Computed values

Within DFT (r2SCAN), Ru substituting for Al at the Σ5 (310)[001] symmetric tilt grain boundary in CsCl-type NiAl (substituting for Al 1.3 Å from the boundary plane, one solute atom per 0.78 nm²) (remark: not checked against measurements) is found to have a segregation energy from a substitutional site in bulk NiAl (negative if bound) of -0.65 eV.
Within RPBE, Si_Ni at the NiAl(110)/α-quartz SiO2(0001) coincidence interface with O-terminated SiO2 (solute coverage 1 atom per 1.74 nm², 15:8 coincidence cell, 30° rotation, SiO2 strained 2.9% and 0.8%) (remark: not checked against measurements; an idealized interface, with no sites tried inside the SiO2; the partner has distorted) is found to have a segregation energy from a substitutional site in bulk NiAl (negative if bound) (most stable site) of -3.01 eV.
Within RPBE, Cl occupying Ni sites at the coincidence-lattice interface of NiAl(110) against Si-terminated SiC(111) of the 3C polytype (solute coverage 1 atom per 1.16 nm², 10:14 coincidence cell, 10.9° rotation, SiC strained 1.4% and -0.6%) (remark: not checked against measurements; an idealized interface, with no sites tried inside the SiC) is found to have a segregation energy from a substitutional site in bulk NiAl (negative if bound) (most stable site) of -2.36 eV.
Within DFT (r2SCAN), Cl substituting for Ni at the coincidence interface of NiAl(110) with bcc Ta(110) (0.70 nm² of interface per solute atom, supercell with 2:3 surface cells, rotation angle 0°, in-plane strains in Ta of 0.1% and 0.1%) (remark: not checked against measurements; an idealized interface, with no sites tried inside the Ta; the solute relaxes over 1 Å off that site) is found to have a segregation energy from a substitutional site in bulk NiAl (negative if bound) (most stable site) of -1.71 eV.